DFT results

HSE06 on r2SCAN geometries predicts that an O atom (bonded to 2 Ga and 1 Zn; 2.80 Å from the defect) (the lower in coupling of 2 such) at interstitial H (charge -1; as H on metal; nearest metals Zn at 1.6 Å, Ga at 1.8 Å, Ga at 2.7 Å, Ga at 2.8 Å and Ga at 2.8 Å) in non-crystalline Ga-Zn oxide of metal composition Ga:Zn = 5:1 (remark: such values missed their lab check; a learned potential made the glass; usually not the lowest form at this charge) has a ¹⁷O quadrupolar coupling constant C_Q of 4.84 MHz. HSE06 on r2SCAN geometries gives an O atom (bonded to 2 Ga and 1 Zn; 3.66 Å from the defect) at interstitial H (charge +1; as a hydroxyl; nearest metals Zn at 2.3 Å, Ga at 2.4 Å, Zn at 2.5 Å, Ga at 2.7 Å and Ga at 3.2 Å) in non-crystalline Ga-Zn oxide of metal composition Ga:Zn = 2:1 (remark: such values missed their lab check; a learned potential made the glass; includes a lasting rearrangement of the glass) a ¹⁷O quadrupolar coupling constant C_Q of 4.80 MHz. r2SCAN with semicore states predicts that an O atom (bonded to 1 Ga and 2 Zn at 1.84 to 1.98 Å) in amorphous In-Ga-Zn oxide (In:Ga:Zn = 5:1:6) (defect-free, quenched sample 6) (remark: such values missed their lab check; a learned potential made the glass) has a ¹⁷O quadrupolar coupling constant C_Q of 5.15 MHz. HSE06 on r2SCAN geometries predicts that an O atom (bonded to 2 In and 1 Ga; 3.38 Å from the defect) at an O vacancy (charge +2; the missing O was bonded to 2 In and 1 Zn; nearest metals Zn at 1.9 Å, In at 1.9 Å, In at 2.3 Å, In at 3.1 Å and In at 3.2 Å) in amorphous In-Ga-Zn oxide (In:Ga:Zn = 4:1:1) (remark: such values missed their lab check; a learned potential made the glass) has a ¹⁷O quadrupolar coupling constant C_Q of 5.57 MHz. HSE06 on r2SCAN geometries gives an O atom (bonded to 3 In; 2.66 Å from the defect) at an O vacancy with one H 3.0 Å away (charge -1; as H on metal; the missing O was bonded to 1 Ga and 2 Zn; the metals nearest to the vacant site are Ga at 1.6 Å, Zn at 1.7 Å, Zn at 2.0 Å, Zn at 3.0 Å and Zn at 3.2 Å) in a-InGaZnO (In:Ga:Zn = 5:1:3) (remark: such values missed their lab check; a learned potential made the glass; it may ionize in a larger cell; metals trap two of the electrons, and in HSE06 such forms are almost never as stable as charge +1) a ¹⁷O quadrupolar coupling constant C_Q of 4.97 MHz. DFT (r2SCAN) gives an O atom (bonded to 2 Ga and 2 Zn; to 2 Ga and 1 Zn without the defect; 2.70 Å from the defect) at an O vacancy (charge +2; the missing O was bonded to 2 Ga and 1 Zn; nearest metals Zn at 1.5 Å, Ga at 2.1 Å, Ga at 2.9 Å, Zn at 3.1 Å and Ga at 3.3 Å) in non-crystalline Ga-Zn oxide of metal composition Ga:Zn = 1:1 (remark: such values missed their lab check; a learned potential made the glass; includes a lasting rearrangement of the glass) a ¹⁷O quadrupolar coupling constant C_Q of -3.47 MHz and an asymmetry parameter η of the electric field gradient tensor of 0.88. LAK on r2SCAN geometries gives an O atom (bonded to 4 In; 3.54 Å from the defect) at an O vacancy with one H 2.8 Å away (charge -1; as H on metal; the missing O was bonded to 4 In; the metals nearest to the vacant site are In at 1.8 Å, In at 2.1 Å, In at 2.1 Å, In at 2.6 Å and In at 3.7 Å) in am-In2O3 (remark: such values missed their lab check; a learned potential made the glass; it may ionize in a larger cell; metals trap two of the electrons, and in HSE06 such forms are almost never as stable as charge +1) a ¹⁷O quadrupolar coupling constant C_Q of 2.10 MHz. DFT (r2SCAN) predicts that an O atom (bonded to 1 In and 2 Ga; to 2 In and 2 Ga without the defect; 3.28 Å from the defect) at an O vacancy (charge +2; the missing O was bonded to 2 In and 1 Ga; nearest metals Ga at 2.0 Å, In at 2.5 Å, In at 3.0 Å, In at 3.2 Å and Ga at 3.4 Å) in non-crystalline In-Ga oxide of metal composition In:Ga = 3:1 (remark: such values missed their lab check; a learned potential made the glass; includes a lasting rearrangement of the glass) has a ¹⁷O quadrupolar coupling constant C_Q of 2.40 MHz and an asymmetry parameter η of the electric field gradient tensor of 0.52. LAK on r2SCAN geometries predicts that an O atom (bonded to 1 Ga and 3 Zn at 1.86 to 2.15 Å) in non-crystalline Ga-Zn oxide of metal composition Ga:Zn = 1:5 (defect-free, quenched sample 3) (remark: such values missed their lab check; a learned potential made the glass) has a ¹⁷O quadrupolar coupling constant C_Q of 2.93 MHz. HSE06 on r2SCAN geometries gives an O atom (bonded to 1 Ga and 3 Zn; to 1 Ga and 2 Zn without the defect; 3.54 Å from the defect) at an O vacancy with one H 2.1 Å away (charge +1; as H on metal; the missing O was bonded to 3 Ga; the metals nearest to the vacant site are Ga at 1.9 Å, Ga at 2.2 Å, Ga at 2.4 Å, Zn at 2.6 Å and Zn at 2.7 Å) in non-crystalline Ga-Zn oxide of metal composition Ga:Zn = 1:2 (remark: such values missed their lab check; a learned potential made the glass) a ¹⁷O quadrupolar coupling constant C_Q of 3.13 MHz. LAK on r2SCAN geometries gives an O atom (bonded to 1 In and 3 Zn; 3.71 Å from the defect) at an O vacancy holding one H (charge -1; as H on metal; the missing O was bonded to 1 In, 1 Ga and 1 Zn; nearest metals Ga at 1.8 Å, Zn at 2.5 Å, In at 2.6 Å, Zn at 3.0 Å and In at 3.5 Å) in a-InGaZnO (In:Ga:Zn = 4:2:3) (remark: such values missed their lab check; a learned potential made the glass; it may ionize in a larger cell; metals trap two of the electrons, and in HSE06 such forms are almost never as stable as charge +1) a ¹⁷O quadrupolar coupling constant C_Q of -1.85 MHz. DFT (r2SCAN) predicts that an O atom (bonded to 2 In and 2 Ga; to 1 In and 2 Ga without the defect; 2.54 Å from the defect) at interstitial H (charge -1; as H on metal; nearest metals Ga at 1.5 Å, Ga at 2.5 Å, Ga at 2.7 Å, In at 2.9 Å and In at 3.2 Å) in amorphous In-Ga-Zn oxide (In:Ga:Zn = 2:3:1) (remark: such values missed their lab check; a learned potential made the glass; usually not the lowest form at this charge) has a ¹⁷O quadrupolar coupling constant C_Q of 3.64 MHz and an asymmetry parameter η of the electric field gradient tensor of 0.55. LAK on r2SCAN geometries predicts that an O atom (bonded to 1 In and 2 Ga; 2.29 Å from the defect) at interstitial H (charge -1; as H on metal; nearest metals In at 1.8 Å, Ga at 1.9 Å, Ga at 2.3 Å, In at 2.6 Å and Ga at 3.7 Å) in a-InGaZnO (In:Ga:Zn = 3:2:1) (remark: such values missed their lab check; a learned potential made the glass; usually not the lowest form at this charge; includes a lasting rearrangement of the glass) has a ¹⁷O quadrupolar coupling constant C_Q of 3.96 MHz. LAK on r2SCAN geometries predicts that an O atom (bonded to 3 In and 1 Zn; 2.93 Å from the defect) at interstitial H (charge +1; as a hydroxyl; nearest metals In at 2.4 Å, In at 2.6 Å, Zn at 2.8 Å, In at 2.8 Å and In at 2.8 Å) in non-crystalline In-Zn oxide of metal composition In:Zn = 5:1 (remark: such values missed their lab check; a learned potential made the glass) has a ¹⁷O quadrupolar coupling constant C_Q of -1.33 MHz. LAK on r2SCAN geometries gives an O atom (bonded to 3 Ga at 1.86 to 1.97 Å) in non-crystalline In-Ga oxide of metal composition In:Ga = 1:2 (defect-free, quenched sample 3) (remark: such values missed their lab check; a learned potential made the glass) a ¹⁷O quadrupolar coupling constant C_Q of 5.79 MHz. HSE06 on r2SCAN geometries gives an O atom (bonded to 3 In and 1 Zn; to 2 In and 1 Zn without the defect; 3.61 Å from the defect) at an O vacancy holding two H (charge +2; as one H on metal and a hydroxyl; the missing O was bonded to 2 In and 2 Zn; nearest metals Zn at 2.2 Å, In at 2.2 Å, Zn at 2.3 Å, In at 2.6 Å and In at 2.9 Å) in non-crystalline In-Zn oxide of metal composition In:Zn = 2:1 (remark: such values missed their lab check; a learned potential made the glass; includes a lasting rearrangement of the glass) a ¹⁷O quadrupolar coupling constant C_Q of 3.60 MHz. HSE06 on r2SCAN geometries gives an O atom (bonded to 1 In, 1 Ga and 2 Zn; 3.41 Å from the defect) at an O vacancy with one H 2.2 Å away (charge -1; as H on metal; the missing O was bonded to 1 In, 1 Ga and 2 Zn; the metals nearest to the vacant site are Ga at 1.7 Å, Zn at 1.8 Å, Zn at 2.3 Å, In at 2.4 Å and Zn at 2.9 Å) in amorphous InGaZnO4 generated with a cooling rate of 3 K/ps (remark: such values missed their lab check; a learned potential made the glass; metals trap two of the electrons, and in HSE06 such forms are almost never as stable as charge +1) a ¹⁷O quadrupolar coupling constant C_Q of 2.00 MHz. r2SCAN with semicore states predicts that an O atom (bonded to 4 Zn at 1.92 to 1.99 Å) in non-crystalline In-Zn oxide of metal composition In:Zn = 1:2 (defect-free, quenched sample 5) (remark: such values missed their lab check; a learned potential made the glass) has a ¹⁷O quadrupolar coupling constant C_Q of -2.37 MHz. DFT (r2SCAN) gives an O atom (bonded to 1 In, 1 Ga and 1 Zn; 3.21 Å from the defect) at an O vacancy (charge 0; the missing O was bonded to 1 In, 1 Ga and 1 Zn; nearest metals Ga at 1.6 Å, In at 1.6 Å, Zn at 2.0 Å, In at 3.3 Å and Zn at 3.4 Å) in a-InGaZnO (In:Ga:Zn = 2:1:2) (remark: such values missed their lab check; a learned potential made the glass) a ¹⁷O quadrupolar coupling constant C_Q of 4.42 MHz and an asymmetry parameter η of the electric field gradient tensor of 0.10. LAK on r2SCAN geometries predicts that an O atom (bonded to 1 In and 2 Ga; 3.27 Å from the defect) at an O vacancy (charge +2; the missing O was bonded to 1 In and 2 Ga; nearest metals Ga at 2.1 Å, In at 2.3 Å, Ga at 2.4 Å, Ga at 3.0 Å and In at 3.5 Å) in non-crystalline In-Ga oxide of metal composition In:Ga = 1:1 (remark: such values missed their lab check; a learned potential made the glass) has a ¹⁷O quadrupolar coupling constant C_Q of 5.62 MHz. HSE06 on r2SCAN geometries gives an O atom (bonded to 2 In and 2 Zn; 3.16 Å from the defect) at interstitial H (charge -1; as H on metal; nearest metals Zn at 1.7 Å, Zn at 1.7 Å, Zn at 2.9 Å, Zn at 3.1 Å and Zn at 3.2 Å) in non-crystalline In-Zn oxide of metal composition In:Zn = 1:5 (remark: such values missed their lab check; a learned potential made the glass; usually not the lowest form at this charge; the sign means little, as η is near 1) a ¹⁷O quadrupolar coupling constant C_Q of 2.61 MHz. HSE06 on r2SCAN geometries gives an O atom (neighbours In at 2.08 Å (which has 5 O), In at 2.20 Å (6 O), In at 2.22 Å (5 O), In at 2.34 Å (5 O); 2.47 Å from the defect) at an O vacancy (charge +2; the missing O was bonded to 3 In and 1 Zn; nearest metals In at 2.2 Å, In at 2.4 Å, Zn at 2.7 Å, In at 2.7 Å and Zn at 2.9 Å) in a-InGaZnO (In:Ga:Zn = 3:1:1) (remark: such values missed their lab check; a learned potential made the glass) a ¹⁷O quadrupolar coupling constant C_Q of -2.47 MHz and an asymmetry parameter η of the electric field gradient tensor of 0.20. HSE06 on r2SCAN geometries gives an O atom (bonded to 1 Ga and 2 Zn; to 1 Ga and 3 Zn without the defect; 3.13 Å from the defect) at interstitial H (charge +1; as a hydroxyl; nearest metals Zn at 2.3 Å, Zn at 2.4 Å, Zn at 2.5 Å, Zn at 2.6 Å and In at 2.8 Å) in a-InGaZnO (In:Ga:Zn = 1:3:6) (remark: such values missed their lab check; a learned potential made the glass; includes a lasting rearrangement of the glass; the sign means little, as η is near 1) a ¹⁷O quadrupolar coupling constant C_Q of 4.74 MHz. r2SCAN with semicore states predicts that an O atom (bonded to 3 Ga at 1.86 to 1.92 Å) in a-InGaZnO (In:Ga:Zn = 1:3:2) (defect-free, quenched sample 6) (remark: such values missed their lab check; a learned potential made the glass) has a ¹⁷O quadrupolar coupling constant C_Q of 4.73 MHz.